Calculated properties

r²SCAN run on C in Fd-3m, Al on C's site next to a vacancy of C, net spin 1 μB at charge 0 and 2 μB at charge -1 (remark: such energies were too low in their lab check) finished: vertical emission energy for recombination of a conduction band electron with the defect in charge state 0 = 3.32 eV, vertical hole photoionization energy of the defect in charge state 0 = 1.04 eV
HSE run on 4H-SiC, Al_C, quasi-cubic (k) C site, total magnetic moment 1 μB for q = +2 and 2 μB for q = +1, metastable configuration for q = +1 (remark: the same atoms are lower as another defect; the spin is unsure; a lower electronic state was found; such energies were too low in their lab check) finished: vertical emission energy for recombination of a conduction band electron with the defect in charge state +2 = 1.05 eV, vertical excitation energy from the defect level to the CBM, initial charge state +1 = 2.81 eV, vertical PL energy, valence band hole captured by the defect at q = +1 = 0.33 eV, vertical hole photoionization energy of the defect in charge state +2 = 2.09 eV
HSE run on HfZrO4 in Pc, nearest-neighbor W_Hf–H_i pair, total magnetization (μB): 1 for q = 0, 2 for q = -1, metastable minimum for q = -1 (remark: the host also self-traps holes; such energies were too low in their lab check) finished: vertical PL energy, valence band hole captured by the defect at q = -1 = 2.77 eV
r²SCAN run on beta-Ga2O3, nearest-neighbor Fe_Ga–H_i pair, Ga sublattice position coordinated by 6 O atoms, mean separation 2.00 Å, total spin magnetization 4 μB (charge state +2), 5 μB (charge state +1) (remark: the pair isn't bound at some charges; such energies were too low in their lab check) finished: vertical emission energy for recombination of a conduction band electron with the defect in charge state +2 = 1.76 eV
r²SCAN run on α-Al2O3 in R-3c, Na_Al, total magnetization (μB): 2 for q = +2, 3 for q = +1, metastable minimum for q = +1 (remark: the spin is unsure; a lower electronic state was found; one charge would lose its carrier to a band; such energies were too low in their lab check) finished: vertical emission energy for recombination of a conduction band electron with the defect in charge state +2 = 3.59 eV, vertical hole photoionization energy of the defect in charge state +2 = 3.56 eV
DD-r2SCAN run on monoclinic ZrO2 in P21/c, C_O, O site with 3 Zr ligands, mean bond length 2.09 Å, net spin moment 2 μB when the charge is +2 and 1 μB when it is +1, metastable geometry at charge +1 (remark: one charge is never the lowest (negative U); the spin is unsure; such values missed their lab check) finished: vertical emission energy for recombination of a conduction band electron with the defect in charge state +2 = 1.52 eV, vertical excitation energy from the defect level to the CBM, initial charge state +1 = 3.67 eV
HISS run on Si, nearest-neighbor N_Si–Pt_Si pair, overall spin moment 0 μB when the defect charge is +1, 1 μB when it is 0 (remark: one charge is never the lowest (negative U); such values missed their lab check) finished: vertical emission energy for recombination of a conduction band electron with the defect in charge state +1 = 0.61 eV, vertical excitation energy from the defect level to the CBM, initial charge state 0 = 0.90 eV, vertical PL energy, valence band hole captured by the defect at q = 0 = 0.52 eV, vertical hole photoionization energy of the defect in charge state +1 = 0.81 eV
HSE run on monoclinic HfO2, nearest-neighbor Ti_Hf–N_i pair, total magnetization (μB): 0 for q = -1, 1 for q = -2, metastable minimum for q = -2 (remark: one charge is never the lowest (negative U); the host also self-traps holes; such energies were too low in their lab check) finished: vertical PL energy, valence band hole captured by the defect at q = -2 = 3.11 eV, vertical hole photoionization energy of the defect in charge state -1 = 5.23 eV